Relaxed structures from a DFT study of P on O's site in MgZnO2 (Pmc21)

They can include metastable forms and reference structures, such as a clean host or a free molecule. Learned potentials proposed many of the starting structures, and made any amorphous part.

A periodic cell (Mg40O79PZn40, charge +5), relaxed in r2SCAN with forces of up to 0.16 eV/Å left:
160
Lattice="13.0582 0 0 6.5291 5.614 -10.3053 6.5291 11.228 5.1527" pbc="T T T"
Mg 13.055 10.24 -7.866
Zn 8.462 7.674 -7.813
Zn 17.652 7.663 -7.813
Mg 9.766 4.699 -7.697
Mg 13.053 4.656 -7.696
Mg 16.339 4.695 -7.7
Zn 11.479 7.486 -7.746
Zn 14.636 7.485 -7.748
Mg 9.813 10.33 -7.739
Mg 16.295 10.325 -7.74
Mg 19.581 10.298 -7.728
P 6.52 5.067 -7.634
O 5.276 4.081 -7.265
O 7.77 4.088 -7.269
O 11.428 9.376 -7.179
O 14.679 9.374 -7.178
O 13.054 12.115 -7.225
O 9.807 6.543 -7.103
O 13.057 6.522 -7.108
O 16.303 6.538 -7.102
O 17.938 9.403 -7.126
O 21.227 9.41 -7.123
O 16.277 12.188 -7.118
O 19.579 12.158 -7.117
O 22.887 12.193 -7.116
Mg 13.055 12.057 -5.32
Zn 14.962 14.923 -5.283
Zn 24.212 14.923 -5.279
Zn 11.419 9.336 -5.199
Zn 14.686 9.335 -5.198
Mg 16.339 12.175 -5.181
Mg 19.581 12.2 -5.154
Mg 22.83 12.18 -5.177
Zn 18.004 14.989 -5.163
Zn 21.158 14.988 -5.161
Zn 11.446 3.722 -5.132
Zn 14.664 3.724 -5.136
Mg 9.807 6.583 -5.133
Mg 13.056 6.571 -5.141
Mg 16.303 6.579 -5.131
Zn 8.156 9.386 -5.13
Zn 17.949 9.374 -5.135
Zn 4.905 3.74 -5.011
Zn 8.151 3.737 -5.004
O 9.777 4.684 -4.606
O 13.056 4.698 -4.557
O 16.335 4.681 -4.606
O 8.19 7.503 -4.564
O 11.431 7.489 -4.562
O 14.681 7.488 -4.559
O 17.922 7.496 -4.563
O 19.58 10.328 -4.559
O 17.923 13.11 -4.566
O 21.241 13.108 -4.566
O 6.528 4.648 -4.487
Mg 6.529 6.572 -4.532
O 9.825 10.342 -4.538
O 13.054 10.305 -4.548
O 16.284 10.339 -4.539
O 16.334 15.937 -4.504
O 19.581 15.943 -4.518
O 22.832 15.933 -4.506
O 11.562 13.151 -4.429
O 14.553 13.15 -4.432
O 13.049 16 -4.116
Mg 13.061 14.023 -3.345
Zn 4.875 1.808 -2.617
Zn 8.185 1.804 -2.617
Zn 11.462 1.837 -2.559
Zn 14.653 1.837 -2.561
Mg 9.826 4.619 -2.604
Mg 16.287 4.618 -2.604
Mg 13.056 4.65 -2.583
Zn 11.446 7.463 -2.583
Zn 14.667 7.466 -2.58
Mg 9.709 10.133 -2.583
Mg 13.054 10.139 -2.607
Mg 16.404 10.127 -2.585
Mg 19.582 10.261 -2.591
Zn 11.209 12.49 -2.58
Zn 14.906 12.475 -2.59
Zn 18.024 13.129 -2.594
Zn 21.138 13.127 -2.596
Mg 6.529 4.523 -2.478
Zn 8.245 7.46 -2.535
Zn 17.867 7.455 -2.533
O 6.528 6.476 -2.182
O 13.058 12.255 -2.082
O 4.845 3.682 -2.037
O 8.211 3.679 -2.038
O 11.442 3.716 -1.996
O 14.67 3.716 -1.997
O 9.83 6.484 -1.996
O 13.056 6.523 -1.965
O 16.281 6.483 -1.993
O 8.101 9.304 -1.987
O 18.011 9.299 -1.984
O 11.399 9.378 -1.994
O 14.711 9.38 -1.994
O 19.582 12.129 -1.978
O 17.9 14.979 -1.981
O 21.263 14.977 -1.983
O 9.603 12.012 -1.911
O 16.509 12.005 -1.909
Mg 6.527 6.541 -0.143
Mg 3.281 0.955 -0.047
Mg 6.527 0.954 -0.042
Mg 9.774 0.951 -0.047
Mg 13.057 0.997 0.043
Zn 4.858 3.708 -0.031
Zn 8.199 3.707 -0.033
Zn 11.428 3.764 -0.027
Zn 14.677 3.767 -0.029
Mg 9.813 6.537 -0.027
Mg 16.297 6.537 -0.024
Mg 13.055 6.552 0.009
Zn 8.138 9.335 -0.012
Zn 11.416 9.321 0.001
Zn 14.695 9.319 0.002
Zn 17.973 9.336 -0.009
Mg 13.058 12.166 -0.003
Mg 19.586 12.164 -0.012
Mg 9.724 12.133 0.067
Mg 16.391 12.13 0.068
O 6.529 4.668 0.457
O 8.147 7.431 0.495
O 17.965 7.43 0.497
O 13.056 10.303 0.547
O 11.403 13.067 0.471
O 14.714 13.066 0.473
O 1.643 1.846 0.61
O 4.894 1.84 0.577
O 8.162 1.839 0.576
O 11.412 1.843 0.608
O 3.256 4.674 0.602
O 9.796 4.676 0.602
O 13.054 4.673 0.612
O 11.42 7.455 0.593
O 14.69 7.453 0.594
O 9.776 10.257 0.593
O 16.335 10.255 0.595
O 19.585 10.296 0.603
O 17.984 13.081 0.615
O 21.188 13.082 0.614
Zn 8.143 7.449 2.449
Zn 4.906 7.449 2.452
Mg 9.795 10.236 2.536
Mg 13.055 10.247 2.533
Mg 16.314 10.232 2.538
Mg 6.526 10.259 2.546
Zn 11.423 7.486 2.571
Zn 14.675 7.485 2.573
O 9.775 12.099 3.141
O 13.058 12.13 3.116
O 16.341 12.096 3.142
O 8.138 9.323 3.164
O 17.973 9.324 3.166
O 11.419 9.367 3.17
O 14.689 9.366 3.172
O 19.587 12.071 3.266

A periodic cell (Mg16O31PZn16, charge +5), relaxed in r2SCAN with forces of up to 0.21 eV/Å left:
64
Lattice="-6.5291 5.614 5.1527 -6.5291 5.614 -5.1527 -6.5291 -5.614 5.1527" pbc="T T T"
O -4.936 3.694 -2.158
O -7.87 3.949 -2.214
P -7.325 5.368 -1.666
O -8.811 6.128 -1.653
Zn -4.773 3.786 -0.242
O -6.905 5.009 -0.151
Zn -11.092 9.354 -0.201
Mg -6.531 0.984 -0.07
Mg -9.8 0.993 0.021
Mg -3.273 0.993 0.033
Zn -11.508 3.799 0.05
Mg -13.028 6.572 0.014
O -13.049 10.249 0.083
Mg -9.738 6.618 0.164
O -4.915 1.971 0.489
Zn -8.331 3.731 0.523
O -11.457 1.885 0.599
O -8.14 1.876 0.585
O -11.455 7.605 0.623
O -13.109 4.741 0.651
O -9.912 4.759 0.695
Mg -12.899 9.101 1.654
Zn -5.302 2.063 2.335
Mg -3.241 -1.033 2.53
Mg -9.836 -0.915 2.547
Zn -11.247 1.972 2.511
Zn -14.739 2.125 2.461
Mg -6.526 -0.926 2.585
Zn -8.191 1.75 2.588
Mg -13.066 4.683 2.599
Mg -9.891 4.676 2.647
Zn -14.717 7.294 2.613
Zn -11.274 7.373 2.651
O -8.209 3.712 2.963
O -4.841 3.746 3.031
O -13.017 6.589 3.123
O -4.863 -1.755 3.233
O -8.185 -1.748 3.203
O -9.826 0.932 3.227
O -6.514 0.942 3.213
O -11.492 3.721 3.215
O -14.727 3.828 3.201
Mg -6.537 4.653 3.229
O -16.331 6.561 3.22
O -9.717 6.494 3.257
Zn -8.385 3.781 4.978
Mg -6.533 -4.605 5.109
Zn -8.176 -1.773 5.146
Mg -9.768 1.043 5.185
Zn -14.63 3.825 5.206
Zn -11.496 3.768 5.193
O -8.159 -3.714 5.744
O -9.851 -0.847 5.705
O -11.355 1.938 5.845
O -8.048 2.036 5.831
O -16.272 4.773 5.754
O -13.037 4.787 5.78
O -9.836 4.751 5.764
O -14.727 2.006 5.88
Mg -13.056 1.091 6.012
Mg -9.801 -0.883 7.649
Zn -11.33 2.009 7.84
Zn -14.783 2.024 7.86
O -13.044 0.971 8.119

A periodic cell (Mg16O31PZn16, charge +5), relaxed in r2SCAN with forces of up to 0.37 eV/Å left:
64
Lattice="-6.5291 5.614 5.1527 -6.5291 5.614 -5.1527 -6.5291 -5.614 5.1527" pbc="T T T"
Mg -6.545 4.562 -2.678
O -8.169 3.761 -1.989
O -4.963 3.771 -1.996
O -9.759 6.467 -1.914
Mg -9.701 0.708 -0.379
Zn -11.603 3.949 -0.257
Mg -6.589 0.972 0.024
Mg -3.313 1.027 0.037
O -11.337 1.871 -0.025
Zn -4.959 3.691 -0.028
Zn -8.125 3.8 -0.04
Mg -13.086 6.561 0.026
Zn -11.436 9.291 0.042
Mg -9.841 6.484 0.069
O -13.072 10.364 0.548
O -8.361 1.845 0.627
O -13.11 4.684 0.618
O -11.455 7.421 0.618
O -4.968 1.84 0.661
O -9.907 4.491 0.739
O -6.552 4.645 0.664
Zn -10.173 2.531 1.371
Mg -6.672 -0.94 2.509
Mg -3.223 -0.941 2.503
Zn -14.896 1.946 2.515
Zn -14.559 7.519 2.539
Mg -9.911 -0.891 2.561
Zn -4.889 1.804 2.635
Zn -7.944 1.924 2.619
Mg -6.537 4.548 2.647
Mg -13.12 4.607 2.578
Zn -11.491 7.495 2.583
Mg -9.822 4.741 2.763
O -16.33 6.482 2.762
O -4.942 -1.789 2.911
O -10.257 1.161 3.016
O -11.465 3.353 3.081
O -8.273 -1.779 3.165
O -6.54 0.859 3.21
O -14.732 3.718 3.173
O -8.235 3.72 3.153
O -4.918 3.678 3.218
O -13.082 6.469 3.221
O -9.882 6.571 3.247
P -11.649 1.792 3.499
Mg -6.57 -4.654 5.028
Zn -8.204 -1.861 5.127
O -11.508 1.864 5.131
Zn -8.148 3.754 5.142
Zn -14.796 3.664 5.154
Zn -11.48 3.936 5.486
O -9.861 -0.98 5.688
Mg -9.779 0.93 5.729
O -8.15 1.91 5.72
O -16.364 4.688 5.748
O -13.179 4.685 5.698
O -9.789 4.717 5.671
O -8.14 -3.762 5.755
O -14.788 1.833 5.789
Mg -13.132 0.94 5.948
Mg -9.861 -1.128 7.633
Zn -14.909 1.992 7.768
O -13.109 0.938 8.06
Zn -11.419 1.917 8.187

A periodic cell (Mg16O31PZn16, charge +6, atomic moments summing to 0.6 μB), relaxed in r2SCAN with forces of up to 0.41 eV/Å left:
64
Lattice="-6.5291 5.614 5.1527 -6.5291 5.614 -5.1527 -6.5291 -5.614 5.1527" pbc="T T T"
Mg -9.754 4.741 -2.558
O -7.773 4.065 -2.152
O -5.286 4.061 -2.149
O -9.781 6.587 -1.935
P -6.53 4.742 -1.532
Zn -11.141 9.406 -0.304
Mg -6.532 0.956 0.011
Zn -11.484 3.796 0.01
O -6.532 4.735 0.029
Mg -13.059 6.527 0.004
Mg -9.841 6.684 0.024
Mg -9.82 0.963 0.065
Mg -3.24 0.964 0.066
O -11.458 1.891 0.615
O -8.157 1.856 0.57
O -4.905 1.856 0.568
Zn -8.412 3.684 0.581
Zn -4.65 3.683 0.568
O -9.879 4.829 0.624
O -13.06 4.733 0.681
O -11.554 7.694 0.7
Mg -13.06 8.938 1.383
Zn -14.963 2.104 2.494
Zn -11.158 2.103 2.491
Mg -6.53 -0.954 2.6
Mg -9.837 -0.872 2.595
Zn -8.123 1.741 2.571
Zn -4.939 1.742 2.57
Mg -13.06 4.657 2.629
Mg -16.242 4.779 2.586
Mg -9.88 4.781 2.589
Zn -14.76 7.261 2.634
Zn -11.358 7.264 2.633
O -8.238 3.737 2.868
O -4.824 3.736 2.869
Mg -6.531 4.63 3.111
O -8.223 -1.769 3.212
O -4.838 -1.77 3.211
O -6.53 0.914 3.232
O -9.81 0.974 3.218
O -14.694 3.815 3.236
O -11.426 3.813 3.234
O -13.059 6.617 3.173
O -16.363 6.584 3.268
O -9.756 6.587 3.269
Zn -8.449 3.792 4.849
Mg -6.531 -4.591 5.065
O -6.532 4.631 5.117
Zn -8.106 -1.818 5.164
Mg -9.751 1.072 5.176
Zn -14.65 3.788 5.226
Zn -11.471 3.788 5.223
O -8.131 -3.722 5.77
O -9.715 -0.785 5.774
O -14.753 1.917 5.793
O -11.368 1.917 5.792
O -16.329 4.716 5.79
O -13.06 4.739 5.797
O -9.792 4.716 5.789
O -8.037 2.078 5.854
Mg -13.06 1.071 5.967
Zn -14.778 2.02 7.788
Zn -11.34 2.019 7.786
O -13.059 0.963 8.065

A periodic cell (Mg16O31PZn16, charge +2, atomic moments summing to 0.5 μB), relaxed in r2SCAN with forces of up to 0.40 eV/Å left:
64
Lattice="-6.5291 5.614 5.1527 -6.5291 5.614 -5.1527 -6.5291 -5.614 5.1527" pbc="T T T"
Mg -6.454 4.563 -2.524
O -4.847 3.579 -2.017
O -8.153 3.809 -1.96
O -9.741 6.574 -2.025
Zn -11.44 4.004 -0.082
Mg -9.754 6.604 -0.058
Mg -9.822 0.92 -0.041
Mg -3.327 0.935 0.029
Zn -8.193 3.715 0.017
Zn -4.92 3.69 -0.034
Mg -6.585 0.973 0.07
Zn -11.436 9.307 0.098
O -11.525 1.948 0.156
O -8.267 1.834 0.649
O -4.938 1.835 0.627
O -13.119 4.732 0.598
O -9.777 4.738 0.568
O -11.412 7.412 0.588
O -13.062 10.331 0.646
O -6.552 4.556 0.692
Zn -11.994 2.365 2.035
Mg -6.543 -0.931 2.523
Mg -3.225 -0.905 2.534
Zn -14.634 1.896 2.523
Mg -9.782 4.685 2.53
Mg -9.768 -1.11 2.572
Zn -8.227 1.847 2.616
Zn -4.9 1.843 2.59
Mg -6.558 4.457 2.639
Mg -16.4 4.572 2.64
Mg -13.204 4.815 2.571
Zn -11.445 7.336 2.57
Zn -14.678 7.561 2.637
O -11.51 3.99 3.012
O -4.885 -1.761 3.093
O -16.354 6.525 3.055
O -8.109 -1.874 3.184
O -6.583 0.923 3.157
O -8.241 3.698 3.215
O -14.729 3.765 3.173
O -9.792 6.492 3.227
O -4.93 3.686 3.279
O -13.128 6.602 3.267
O -9.794 0.709 3.465
P -11.46 0.934 3.59
Mg -6.642 -4.74 4.998
Zn -11.461 3.872 4.968
Mg -6.533 0.986 5.119
O -11.482 1.734 5.079
Zn -14.7 3.741 5.138
Zn -8.193 -1.882 5.163
Zn -8.181 3.756 5.195
Mg -9.667 0.865 5.519
O -8.184 -3.782 5.66
O -9.842 4.648 5.729
O -13.069 4.675 5.722
O -9.837 -1.018 5.843
O -14.71 1.893 5.793
O -8.108 1.901 5.811
O -16.341 4.707 5.778
Mg -13.102 0.867 5.884
Zn -14.826 1.908 7.778
O -13.055 0.861 8.055
Zn -11.441 1.963 8.247

A periodic cell (Mg40O79PZn40, charge +2, atomic moments summing to 0.5 μB), relaxed in r2SCAN with forces of up to 0.15 eV/Å left:
160
Lattice="13.0582 0 0 6.5291 5.614 -10.3053 6.5291 11.228 5.1527" pbc="T T T"
Zn 20.666 7.98 -8.092
Zn 17.991 7.525 -7.752
Mg 13.016 10.27 -7.781
Mg 16.265 10.29 -7.778
Mg 9.785 10.363 -7.775
Mg 19.465 10.473 -7.765
Mg 6.61 4.54 -7.692
Mg 9.836 4.484 -7.726
Mg 13.076 4.644 -7.722
Mg 16.365 4.679 -7.732
Zn 11.427 7.489 -7.677
Zn 14.685 7.468 -7.713
O 16.363 6.57 -7.153
O 11.367 9.368 -7.17
O 14.645 9.372 -7.191
O 17.912 9.432 -7.182
O 21.136 9.654 -7.221
O 13.053 12.15 -7.218
O 16.287 12.172 -7.219
O 13.027 6.526 -7.119
O 22.868 12.211 -7.15
O 19.535 12.287 -7.127
O 9.815 6.308 -6.771
P 8.17 6.511 -6.568
Zn 8.144 9.509 -5.277
Zn 14.7 3.762 -5.16
Mg 13.11 6.582 -5.159
Mg 16.356 6.587 -5.189
Zn 11.438 9.395 -5.183
Zn 14.69 9.382 -5.196
Zn 17.943 9.377 -5.204
Mg 13.059 12.203 -5.229
Mg 16.314 12.197 -5.229
Mg 19.571 12.24 -5.159
Mg 22.86 12.228 -5.176
Zn 14.681 14.971 -5.179
Zn 17.932 14.993 -5.164
Zn 21.213 14.993 -5.151
Zn 24.497 14.995 -5.153
Zn 4.882 3.708 -5.142
Zn 8.156 3.697 -5.15
Zn 11.447 3.691 -5.142
O 8.178 7.354 -5.08
Mg 9.991 6.45 -4.691
O 13.046 4.715 -4.578
O 16.342 4.723 -4.576
O 14.732 7.499 -4.596
O 9.781 10.315 -4.596
O 13.06 10.339 -4.593
O 16.319 10.33 -4.596
O 19.577 10.325 -4.588
O 11.447 13.105 -4.587
O 14.687 13.086 -4.619
O 17.919 13.106 -4.584
O 21.22 13.101 -4.58
O 11.528 7.541 -4.519
O 17.956 7.513 -4.534
O 19.564 15.914 -4.538
O 22.861 15.92 -4.548
O 13.083 15.957 -4.499
O 16.287 15.95 -4.516
O 6.516 4.553 -4.412
O 9.8 4.563 -4.437
Mg 6.491 6.469 -4.411
Zn 4.85 1.821 -2.585
Zn 8.135 1.805 -2.574
Zn 11.411 1.837 -2.592
Zn 14.662 1.882 -2.611
Mg 13.04 4.669 -2.616
Mg 16.32 4.661 -2.614
Zn 14.694 7.5 -2.611
Mg 9.796 10.316 -2.624
Mg 13.061 10.288 -2.616
Mg 16.312 10.277 -2.622
Mg 19.579 10.303 -2.62
Zn 14.704 12.982 -2.631
Zn 11.443 13.105 -2.598
Zn 17.959 13.058 -2.598
Zn 21.229 13.135 -2.596
Mg 6.503 4.463 -2.455
Mg 9.79 4.512 -2.488
Zn 11.541 7.566 -2.53
Zn 17.818 7.566 -2.54
O 6.531 6.494 -2.217
O 14.676 3.782 -2.078
O 9.832 6.497 -2.146
Zn 8.195 7.511 -2.14
O 11.467 3.717 -1.976
O 13.085 6.531 -1.98
O 16.302 6.521 -1.971
O 8.162 9.391 -2.045
O 11.412 9.417 -2.001
O 14.686 9.371 -2.015
O 17.96 9.405 -2.005
O 13.048 12.132 -1.983
O 16.343 12.112 -1.979
O 19.611 12.149 -2.003
O 9.799 12.167 -2.006
O 14.743 14.82 -1.989
O 18.007 14.926 -1.971
O 11.463 14.991 -1.974
O 21.256 15.009 -1.993
O 4.82 3.695 -1.945
O 8.159 3.673 -1.912
Mg 13.004 0.946 -0.072
Zn 14.671 3.882 -0.13
Mg 6.47 6.531 -0.075
Mg 9.845 6.541 -0.054
Mg 6.469 0.942 0.031
Mg 9.754 0.945 0.005
Mg 3.187 0.968 -0.013
Zn 4.819 3.692 0.03
Zn 11.441 3.738 -0.001
Mg 13.068 6.624 -0.017
Mg 16.298 6.605 -0.004
Zn 8.153 9.424 0.004
Zn 11.423 9.414 -0.006
Zn 14.682 9.384 -0.018
Zn 17.935 9.394 -0.012
Mg 9.78 12.199 -0.036
Mg 13.049 12.176 -0.013
Mg 16.312 12.168 -0.009
Mg 19.588 12.192 -0.032
Zn 8.144 3.696 0.059
O 1.554 1.974 0.414
O 8.15 7.453 0.365
O 6.48 4.681 0.535
O 9.781 4.697 0.548
O 11.411 7.509 0.528
O 17.961 7.489 0.517
O 8.115 1.826 0.616
O 11.393 1.863 0.56
O 3.242 4.735 0.575
O 13.031 4.754 0.581
O 14.685 7.508 0.59
O 9.775 10.329 0.582
O 13.052 10.313 0.611
O 16.315 10.303 0.609
O 19.581 10.317 0.566
O 14.68 13.047 0.603
O 17.954 13.05 0.58
O 11.408 13.06 0.586
O 21.212 13.103 0.555
O 4.811 1.825 0.67
Zn 4.9 7.526 2.529
Zn 8.137 7.491 2.469
Zn 11.378 7.561 2.534
Mg 19.579 10.275 2.534
Zn 14.689 7.538 2.581
Mg 9.757 10.296 2.555
Mg 13.04 10.287 2.585
Mg 16.32 10.277 2.581
O 8.141 9.345 3.12
O 19.58 12.127 3.135
O 11.382 9.414 3.156
O 14.679 9.407 3.172
O 17.966 9.383 3.159
O 9.739 12.144 3.182
O 13.012 12.149 3.214
O 16.313 12.14 3.19

A periodic cell (Mg16O31PZn16, atomic moments summing to 0.6 μB), relaxed in r2SCAN with forces of up to 0.35 eV/Å left:
64
Lattice="-6.5291 5.614 5.1527 -6.5291 5.614 -5.1527 -6.5291 -5.614 5.1527" pbc="T T T"
Mg -6.555 4.259 -2.712
Mg -9.771 4.683 -2.556
O -8.221 3.619 -1.994
O -4.866 3.642 -2.005
O -9.869 6.564 -2.006
Mg -9.764 0.938 0.025
Mg -6.529 0.945 -0.033
Mg -3.302 0.94 -0.018
Mg -13.063 0.987 0.011
Zn -8.107 3.749 -0.015
Zn -11.406 3.81 0.004
Zn -4.939 3.751 -0.02
Mg -13.047 6.565 -0.007
Mg -9.745 6.598 -0.046
Zn -11.361 9.327 0.009
O -11.387 1.903 0.51
O -13.054 10.281 0.512
O -8.139 1.856 0.57
O -4.916 1.857 0.559
O -13.057 4.704 0.617
O -9.742 4.726 0.562
O -11.406 7.447 0.583
O -6.522 4.589 0.798
Zn -14.841 1.954 2.434
Mg -6.527 -0.931 2.542
Zn -8.111 1.876 2.544
Zn -4.943 1.876 2.537
Zn -11.271 2.003 2.516
Mg -9.727 4.693 2.525
Mg -9.824 -0.934 2.592
Mg -13.057 4.613 2.584
Zn -14.73 7.361 2.566
Zn -11.397 7.376 2.557
Mg -6.526 4.587 2.755
O -9.719 0.946 3.149
O -14.753 3.809 3.142
O -8.161 -1.788 3.162
O -4.9 -1.791 3.182
O -6.527 0.916 3.183
O -8.188 3.726 3.199
O -4.868 3.722 3.198
O -11.345 3.861 3.158
O -16.341 6.484 3.226
O -13.058 6.496 3.157
O -9.764 6.513 3.183
P -13.05 0.902 3.281
Zn -8.175 -1.791 5.139
Mg -9.814 0.983 5.114
Zn -14.689 3.739 5.129
Zn -11.415 3.743 5.143
Zn -8.226 3.715 5.161
O -8.217 -3.699 5.6
O -9.838 -0.886 5.722
O -8.157 1.837 5.741
O -13.055 4.692 5.725
Mg -13.015 0.914 5.788
O -14.698 1.896 5.827
O -16.312 4.691 5.783
O -9.792 4.709 5.784
O -11.352 1.918 5.871
Mg -9.844 -0.942 7.691
Zn -14.738 1.953 7.829
Zn -11.344 1.948 7.857
O -13.048 0.93 8.25

A periodic cell (Mg16O31PZn16, charge +7), relaxed in HSE06 with forces of up to 0.26 eV/Å left:
64
Lattice="-6.5291 5.614 5.1527 -6.5291 5.614 -5.1527 -6.5291 -5.614 5.1527" pbc="T T T"
Mg -9.698 4.74 -2.571
O -5.223 4.188 -2.17
O -7.673 4.12 -2.131
O -9.729 6.56 -1.909
P -6.452 4.884 -1.543
Zn -11.101 9.401 -0.34
O -12.986 10.235 -0.054
Mg -6.42 0.928 0.004
Mg -9.783 0.98 -0.029
Zn -11.42 3.793 0.012
O -6.464 4.692 0.015
Mg -12.997 6.538 0.033
Mg -9.775 6.667 0.037
Mg -3.162 0.97 0.068
Zn -8.322 3.744 0.42
O -8.1 1.877 0.491
O -11.401 1.852 0.621
O -4.832 1.86 0.588
Zn -4.64 3.71 0.571
O -9.82 4.805 0.633
O -12.999 4.728 0.674
O -11.474 7.711 0.723
Mg -12.947 8.987 1.418
Zn -7.736 1.922 2.391
Mg -9.824 -1.214 2.452
Zn -11.742 2.078 2.454
Mg -6.483 -0.981 2.619
Zn -4.817 1.73 2.573
Zn -14.793 1.968 2.561
Mg -16.148 4.702 2.587
Mg -13.025 4.688 2.622
Mg -9.833 4.666 2.589
Zn -11.264 7.16 2.603
O -4.78 3.733 2.849
Zn -14.606 7.423 2.822
O -8.173 3.691 2.914
Mg -6.476 4.661 3.082
O -16.263 6.603 3.107
O -8.189 -1.794 3.215
O -4.775 -1.779 3.222
O -6.468 0.899 3.248
O -11.415 3.74 3.223
O -14.604 3.758 3.218
O -12.959 6.603 3.196
O -9.678 6.503 3.263
O -13.002 0.786 3.376
Zn -8.352 3.799 4.897
Mg -6.491 -4.613 5.039
Zn -8.056 -1.842 5.18
Zn -14.568 3.786 5.187
Zn -11.405 3.811 5.216
O -9.662 -0.786 5.746
Mg -13.018 1.124 5.72
O -16.269 4.751 5.727
O -8.052 -3.727 5.787
Mg -9.623 1.124 5.759
O -11.308 1.948 5.78
O -14.73 1.953 5.823
O -13.004 4.735 5.818
O -9.734 4.713 5.78
O -7.917 2.115 5.95
Zn -14.693 1.953 7.791
Zn -11.368 2.027 7.786
O -12.998 0.971 8.071

A periodic cell (Mg16O31PZn16, charge +6, net moment 1 μB), relaxed in HSE06 with forces of up to 0.27 eV/Å left:
64
Lattice="-6.5291 5.614 5.1527 -6.5291 5.614 -5.1527 -6.5291 -5.614 5.1527" pbc="T T T"
Mg -9.689 4.744 -2.554
O -7.67 4.146 -2.163
O -5.225 4.166 -2.155
O -9.748 6.584 -1.926
P -6.457 4.891 -1.549
Zn -11.087 9.4 -0.331
O -12.987 10.24 -0.052
Mg -6.46 0.945 0.033
Mg -9.775 0.971 0.026
Zn -11.405 3.775 0.02
O -6.472 4.696 0.013
Mg -12.988 6.534 0.005
Mg -9.777 6.666 0.028
Mg -3.167 0.98 0.074
Zn -8.29 3.714 0.529
O -11.396 1.863 0.641
O -8.114 1.853 0.568
O -4.841 1.864 0.571
Zn -4.651 3.712 0.555
O -9.802 4.803 0.623
O -12.991 4.731 0.669
O -11.489 7.702 0.717
Mg -12.963 8.983 1.417
Mg -9.799 -1.004 2.544
Zn -8.072 1.777 2.544
Zn -11.41 1.979 2.549
Mg -6.477 -0.967 2.618
Zn -4.868 1.749 2.564
Zn -14.752 1.965 2.575
Mg -13.001 4.645 2.624
Mg -16.155 4.733 2.554
Mg -9.829 4.707 2.586
Zn -11.286 7.213 2.63
Zn -14.654 7.31 2.711
O -4.769 3.747 2.849
O -8.169 3.711 2.892
Mg -6.469 4.656 3.082
O -8.181 -1.786 3.215
O -4.774 -1.788 3.217
O -6.508 0.924 3.222
O -11.38 3.741 3.229
O -14.62 3.775 3.213
O -16.283 6.574 3.208
O -12.979 6.592 3.198
O -9.69 6.535 3.264
O -12.973 0.79 3.359
Zn -8.352 3.819 4.877
Mg -6.477 -4.6 5.062
Zn -8.044 -1.847 5.178
Zn -14.589 3.792 5.192
Zn -11.398 3.813 5.22
Mg -9.628 1.113 5.384
O -9.669 -0.781 5.715
Mg -13.005 1.12 5.735
O -8.058 -3.726 5.786
O -14.72 1.943 5.803
O -11.284 1.938 5.774
O -16.274 4.73 5.769
O -13.002 4.726 5.811
O -9.727 4.721 5.788
O -7.94 2.097 5.902
Zn -14.7 1.978 7.776
Zn -11.313 2.002 7.771
O -12.995 0.976 8.056

A periodic cell (Mg16O31PZn16, charge +5), relaxed in HSE06 with forces of up to 0.11 eV/Å left:
64
Lattice="-6.5291 5.614 5.1527 -6.5291 5.614 -5.1527 -6.5291 -5.614 5.1527" pbc="T T T"
Mg -9.728 4.74 -2.548
O -7.758 4.087 -2.115
O -5.3 4.086 -2.114
O -9.799 6.586 -1.926
P -6.528 5.01 -1.623
Zn -11.152 9.409 -0.253
Mg -6.529 0.957 0.025
Zn -11.464 3.788 0.016
O -6.529 4.773 0
Mg -9.835 6.672 0.035
O -13.058 10.255 0.014
Mg -9.819 0.973 0.062
Mg -3.24 0.972 0.062
Zn -8.3 3.735 0.378
Zn -4.759 3.735 0.379
O -11.458 1.888 0.629
O -8.161 1.881 0.555
O -4.898 1.881 0.555
O -9.837 4.798 0.601
O -13.058 4.737 0.654
O -11.559 7.684 0.727
Mg -13.058 8.96 1.463
Zn -14.895 2.028 2.536
Zn -11.222 2.027 2.536
Mg -6.529 -0.952 2.611
Mg -9.859 -0.874 2.605
Zn -8.131 1.794 2.553
Zn -4.928 1.793 2.553
Mg -13.058 4.647 2.611
Mg -16.258 4.733 2.562
Mg -9.858 4.733 2.562
Zn -14.746 7.286 2.672
Zn -11.37 7.286 2.672
O -8.229 3.741 2.943
O -4.829 3.741 2.943
Mg -6.529 4.629 3.144
O -8.231 -1.777 3.211
O -4.827 -1.777 3.212
O -6.529 0.931 3.208
O -9.788 0.972 3.227
O -14.687 3.789 3.215
O -11.43 3.789 3.215
O -13.058 6.58 3.19
O -16.35 6.556 3.256
O -9.766 6.556 3.255
Zn -8.436 3.795 4.9
Mg -6.529 -4.592 5.099
Mg -6.529 0.93 5.141
Zn -8.123 -1.826 5.168
Mg -9.753 1.058 5.188
Zn -14.65 3.785 5.21
Zn -11.467 3.785 5.21
O -8.13 -3.726 5.781
O -9.751 -0.816 5.754
O -14.754 1.921 5.804
O -11.362 1.921 5.804
O -16.311 4.73 5.798
O -13.058 4.734 5.802
O -9.805 4.73 5.798
Mg -13.058 1.06 5.938
O -8.029 2.071 5.88
Zn -14.781 2.006 7.791
Zn -11.335 2.006 7.791
O -13.058 0.961 8.077
